First-principles data

PBEsol predicts that Rb3TlIn4Se4 [Cm] (remark: doubtful: the cell and its end members may not have kept one structure) has an energy of mixing from RbInSe and TlInSe in the Cmcm structure of -7.097 meV/atom.